Simulation summary

Formula & Symmetry & Case & Functional & Remark & Result \\
\hline
C$_{24}$H$_{16}$Cd$_{2}$N$_{18}$ & P-1, No. 2 & - & r2SCAN+rVV10 & - & effective mass of electrons at an angle of 9° to the crystallographic a axis 2.2 m_0; m$_{e}$* at 17° from [01−1] 6.3 m_0 \\
La2ZnSnS5 & Cmc21 & - & r²SCAN & - & distance between the nearest zinc and sulfur atoms 2.33 Å; distance between the nearest tin and sulfur atoms 2.76 Å; distance between the nearest lanthanum and sulfur atoms 2.93 Å \\
C$_{15}$H$_{12}$N$_{4}$ & P-1, No. 2 & - & r2SCAN+rVV10 & - & D$_{calc}$ 1.39 g/cm³ \\
GdHBrF & R-3m & - & r2SCAN+rVV10 shifted to the HSE06 gap & - & long-wavelength index of refraction 1.91; electronic part of the relative permittivity (ε$_{el}$) 3.64; real part of the complex refractive index at 589 nm 1.94; long-wavelength birefringence 0.077; Δn at 589 nm 0.084; Abbe number V$_{d}$ 42 \\
BaN$_{3}$Ru & Cmcm, No. 63 & 99Ru Mössbauer spectrum & r²SCAN & - & isomeric shift of ruthenium referred to Ru metal -0.15 mm/s; nuclear quadrupole coupling constant of ruthenium 0.20 mm/s; principal EFG component V$_{zz}$ at the Ru site 2.59 ×10²¹ V/m²; η of the EFG at Ru 0.70 \\
ordered YTe$_{0.8}$Se$_{0.2}$ & I4/mmm, No. 139 & - & r2SCAN+rVV10 & - & DOS at the Fermi level (SOC included) 0.46 per eV per atom \\
Hf$_{4}$Ir$_{2}$Mn & R-3m, No. 166 & - & r²SCAN & - & principal EFG component V$_{zz}$ at the Mn site -0.09 ×10²¹ V/m²; η of the EFG at Mn 0.00; size of the Mn NMR quadrupolar coupling C$_{Q}$ 0.707 MHz; highest nuclear quadrupole resonance frequency of manganese 0.212 MHz \\
AlCm3S6 & Cmc21 & - & r²SCAN & - & distance between the nearest aluminum and sulfur atoms 2.25 Å; d$_{NN}$(Cm–S) 2.72 Å \\
Zr9Mo4Co & P63/mmc & - & r²SCAN & - & elastic stiffness constant C$_{11}$ 185 GPa; elastic stiffness constant C$_{12}$ 112 GPa; elastic stiffness constant C$_{13}$ 106 GPa; elastic stiffness constant C$_{33}$ 198 GPa; elastic stiffness constant C$_{44}$ 35.8 GPa \\
SrAlBi & Pnma & - & r2SCAN+rVV10 & - & ħω_p 1.50 eV; Fermi-surface rms average of v$_{F}$ 3.92 ×10⁵ m/s; resistivity–mean free path product (ρλ) 93.5 ×10⁻¹⁶ Ω m²; ħω_p,min 1.17 eV; ħω_p (max) 1.92 eV; resistivity–mean free path product along the best axis 57.5 ×10⁻¹⁶ Ω m² \\
CdHo & Pm-3m, No. 221 & - & r²SCAN & metallic, and in good metals electrons carry most of the heat & B/G 2.09; longitudinal acoustic velocity 3.41 km/s; transverse acoustic velocity 1.84 km/s; average acoustic velocity 2.06 km/s; Debye temperature 208 K; minimum phonon thermal conductivity 0.46 W/m-K \\
Cl$_{6}$NaTeTl & P-31c, No. 163 & - & r2SCAN with spin–orbit coupling & - & bandgap (r2SCAN, SOC included) 2.19 eV \\
Rb2MnF6 & P63mc & - & r2SCAN with spin–orbit coupling & - & magnetic anisotropy constant K 0.019 MJ/m³; magnetic anisotropy energy (MAE) 0.017 meV per magnetic atom; μ₀M_spin 0.24 T \\
Bi$_{3}$Ga$_{3}$Zr$_{10}$ & P-62m, No. 189 & - & r²SCAN & - & D(E$_{F}$) 0.52 per eV per atom \\
GaNi$_{6}$Zr & P4/mmm, No. 123 & - & r²SCAN & - & unscreened Drude plasma energy 3.00 eV; lowest plasmon frequency 15.32 eV; localized surface plasmon resonance quality factor −ε$_{1}$/ε$_{2}$ at 633 nm 0.25; solar absorptance at zero transmittance 38 %; luminous transmittance T$_{lum}$ for a 10 nm thin film 17 %; width of the hyperbolic frequency range 0.00 eV \\
FKSeZn & P6$_{3}$mc, No. 186 & - & r2SCAN with spin–orbit coupling & - & bandgap (r2SCAN, SOC included) 2.46 eV \\